crystal & symmetry & system & theory & remark & result & measured \\
\hline
Co2NiSi6 & P-3m1 & - & DFT (PBEsol) & - & a-axis length 3.773 Å; unit-cell edge length c 9.190 Å; density ρ 5.058 g/cm³; mean NN distance 2.283 Å; minimum distance between any two atoms 2.263 Å & - \\
CoNi2Si6 & P-3m1, trigonal & - & DFT (PBEsol) & - & a-axis length 3.783 Å; unit-cell edge length c 9.244 Å; density ρ 4.998 g/cm³; mean NN distance 2.292 Å; minimum distance between any two atoms 2.264 Å & - \\
Mg2Pb & Fm-3m, cubic & Mg-site In, substituted fraction x = 1/16 & DFT (r2SCAN) & - & a-axis length 6.858 Å; mean distance between the dopant and its 4 nearest neighbours 3.036 Å; change in cell volume per atom 1.686 % & - \\
CuInGeS4 & I-4 & - & DFT (PBE) & - & a-axis length 5.629 Å; unit-cell edge length c 10.23 Å & - \\
ScInN2 & Pmm2, orthorhombic & In-site Pb (site 1 of 3), substituted fraction x = 1/6 & DFT (PBEsol) & - & a-axis length 3.261 Å; lattice parameter b 4.619 Å; unit-cell edge length c 9.721 Å; mean distance between the dopant and its 6 nearest neighbours 2.404 Å; change in cell volume per atom 2.459 % & - \\
CaScPt4 & F-43m, cubic & - & DFT (PBEsol) & - & a-axis length 7.511 Å & - \\
SnZn3Hf4O12 & Im-3, cubic & - & DFT (PBEsol) & - & a-axis length 7.796 Å; density ρ 8.556 g/cm³; mean NN distance 2.079 Å; mean bond length at the Zn site for 4-fold coordination 2.033 Å & - \\
HfMo2 & Fd-3m & Ti substituting for Hf, 1 in 8 & DFT (PBEsol) & - & a-axis length 7.471 Å; mean distance between the dopant and its 16 nearest neighbours 3.120 Å; change in cell volume per atom -0.725 % & - \\
InGaSe2 & P-6m2 & Zn substituting for In, 1 in 8 & PBE+D3(BJ) & - & a-axis length 3.896 Å; unit-cell edge length c 16.08 Å; mean distance between the dopant and its 4 nearest neighbours 2.497 Å; change in cell volume per atom -2.260 % & - \\
In6PAs3Sb2 & P3m1, trigonal & - & DFT (PBE) & - & a-axis length 4.064 Å; unit-cell edge length c 21.05 Å & - \\
rock salt SnSe & Fm-3m, cubic & Sn-site Bi, Bi doping level: 6.25% & DFT (r2SCAN) & - & a-axis length 6.027 Å; mean distance between the dopant and its 6 nearest neighbours 3.011 Å; change in cell volume per atom 0.447 % & - \\
MgZn3O4 & P3m1, trigonal & - & DFT (r2SCAN) & - & a-axis length 3.251 Å; unit-cell edge length c 20.73 Å & - \\
Zr3TiSi4 & Pm, monoclinic & Si-site In (site 2 of 4), substituted fraction x = 1/16 & DFT (r2SCAN) & - & a-axis length 5.286 Å; lattice parameter b 3.778 Å; unit-cell edge length c 6.944 Å; mean distance between the dopant and its 9 nearest neighbours 2.805 Å; change in cell volume per atom 2.006 % & - \\
chalcopyrite ZnSnSb2 & - & - & DFT (r2SCAN) & doubtful: the k-mesh, or the interpolation on it, may be too coarse & a-axis length 6.362 Å; unit-cell edge length c 12.50 Å & a = 6.273, c = 12.546 Å (chalcopyrite, 298 K) \\
L10 PtPd & P4/mmm, tetragonal & biaxially strained by -0.5% in the (001) plane & DFT (PBEsol) & - & a-axis length 2.738 Å; unit-cell edge length c 3.920 Å & - \\
ZnWO4 & P2/c & Cu substituting for Zn, 1 in 4 & DFT (PBE) & - & a-axis length 4.733 Å; lattice parameter b 5.862 Å; unit-cell edge length c 4.950 Å; mean distance between the dopant and its 6 nearest neighbours 2.124 Å; change in cell volume per atom 0.004 % & - \\